DFT results

transition-state theory on optB88-vdW//r2SCAN+rVV10 gives the reaction Hf(NMe2)4 → C8H23HfN4* + H* (by C-H scission; Hf(NMe2)4 = tetrakis(dimethylamido)hafnium) at a full inhibitor layer of hexafluoroacetylacetone (enol) (bound by Hhfac → C5HO2F6* + ½ H2; 2.0 per nm²), less one molecule per cell, on bare W(110) (1.48 nm² cell, gas at 10 Pa) (remark: not checked against measurements; with estimated vibrations) a log10 of the net turnover frequency in s⁻¹ at 150 °C, neglecting competing reactions of 3.5, a log10 of the net turnover frequency in s⁻¹ at 250 °C, neglecting competing reactions of 1.6 and a log10 of the net turnover frequency in s⁻¹ at 350 °C, neglecting competing reactions of 0.3. DD-r2SCAN predicts that a complex of a vacant C site and H at an interstitial site in beta-carborundum (most stable configuration of each charge state) (remark: not checked against measurements) has a minimum principal component of the elastic dipole tensor, charge state +1, Fermi level at the valence band maximum (positive for expansion) of -7.8 eV, a median eigenvalue of Pij for q = +1 and EF = Ev (positive = lattice expansion) of -1.0 eV and a most positive principal value of the elastic dipole tensor for charge state +1, Fermi level pinned at the VBM (positive for an expansive defect) of 13.1 eV. rev-vdW-DF2 gives the reaction of surface-bound MoO(OH) with one hydrogen adatom that leaves MoO and H2O adsorbed on the Mo/N-terminated (001) face of beta-phase Mo2N (remark: the program warned about an electronic state; the saddle is only one stage's, and another may be higher; DFT didn't follow the whole path) a transition-state Mo–O bond length for the bond being broken of 2.19 Å, a length of the forming O-H bond in the transition state of 1.18 Å, a ν‡ (magnitude of the imaginary frequency, fixed slab) of 1179 1/cm, a net adsorbate charge at the transition state from Bader analysis of -0.53 e and a ΔE_ZPE‡ for the forward reaction of 0.01 eV. r2SCAN+rVV10 gives the band of the antisymmetric deformation of SiH3 bonded to Ge (2 modes per cell) at the reacting site after the step SiH4(g) → SiH3* + H* (at two bonded surface atoms (bare Ge and bare Ge)) on Si(110) with adsorbed H covering the rest of the surface (in-plane cell area of 1.3 nm²) (remark: the product may have lower forms) an intensity-weighted band centre (harmonic) of 938 1/cm and a harmonic wavenumber after deuteration (H → D) of 672 1/cm. rev-vdW-DF2 on r2SCAN+rVV10 geometries gives one Sb atom on free-standing monolayer 1H-WS2 with one S vacancy in the upper face (remark: the same calculation in r2SCAN+rVV10 missed its lab check) a binding strength at the deepest site, measured from the isolated atom (positive if bound) of 3.11 eV, an energy at the penetration transition state, referenced to the free atom of 4.80 eV, a lowest-energy-site energy with respect to an adatom on the pristine monolayer of -2.82 eV and an energy relative to an adatom on the pristine sheet at the transition state for passing through of 5.09 eV. r2SCAN+rVV10 gives the reaction MoCl5 → MoCl4* + Cl* at a full inhibitor layer of acetylacetone (enol) (bound by Hacac → C5H7O2* + ½ H2; 2.4 per nm²) on bare Pt(111) (1.67 nm² cell) (remark: not checked against measurements; a higher saddle may lie on the way; a surface atom is drawn up, over an unknown barrier; an unconfirmed saddle; the inhibitors move aside, over an unknown barrier) an apparent activation energy relative to the separated reactants of 0.70 eV, an activation barrier from the adsorbed state of 1.88 eV and a change in transition-state energy due to the inhibitor (inhibited − uninhibited, most favorable site on each) of 3.80 eV. harmonic transition-state theory on r2SCAN+rVV10//rev-vdW-DF2 gives CH3O(ads) → HCHO(ads) + H(ads) on Al-terminated Al3Ti(110) (remark: the same calculation in rev-vdW-DF2 missed its lab check on barriers) a log10 of the forward rate constant in s⁻¹ at 200 °C of -2.3, a log10 of the forward rate constant in s⁻¹ at 300 °C of 0.2, a log10 of the forward rate constant in s⁻¹ at 400 °C of 2.0 and a log10(k_rev/s⁻¹) at 300 °C, per site at unit coverages of 8.5. RPBE at r2SCAN's lattice gives a complex of substitutional C on the Al site and a vacant Al site in α-aluminum(III) oxide (R-3c) (charge -2, C3 symmetry, local vibrational mode: the highest of 2, 2-fold degenerate) (remark: its lab check passed, but had no case like this) a harmonic vibrational wavenumber of 1458 1/cm. ωB97M-V/SMD//B3LYP-D4 predicts that the first intermediate in the aqueous cleavage of the B-O bond of B(OH)2-OSi(OH)3 (a cluster model of borosilicate glass) by water (helped by H2SO4) (3 further explicit waters, etchant at 1 mol/L, its parts already together, associative path; at this point: adduct) has a bond order (Wiberg) of the B–O linkage to the departing fragment of 0.76, a net atomic charge of the boron centre from intrinsic atomic orbitals of 0.91 e and a partial charge on the leaving oxygen from intrinsic atomic orbital analysis of -0.88 e. DD-r2SCAN predicts that substitutional Rh on the Si site in beta-trisilicon tetranitride (spin-polarized, total moment 2 μB at charge state -1 and 3 μB at charge state -2) (remark: such values missed their lab check) has a FWHM at 0 K of the luminescence from electron capture by a centre of charge -1 of 0.57 eV and a PL FWHM (0 K, hole capture, initial charge -2) of 0.52 eV. PBEsol ΔSCF on r2SCAN+rVV10 geometries gives a surface Ru atom (bonded to 6 Al and 4 Ru, and to Si of the adsorbate; level with the adsorbate-free surface's top heavy atom) beside reacted SiF4 (split into F3Si (on Ru) and F (on Al and Ru)) on pristine RuAl (110) facet (surface coverage 1.00 nm⁻²) (remark: its lab check passed, but had no case like this; other products may be lower) a Ru 3d5/2 binding energy shift relative to the substrate peak of 0.19 eV. scalar-relativistic r2SCAN predicts that an isolated pair of neutral Be and Bi atoms (lowest electronic state found) has an energy spacing of the two most stable electronic configurations identified at an interatomic distance of 2.2 Å of 0.11 eV.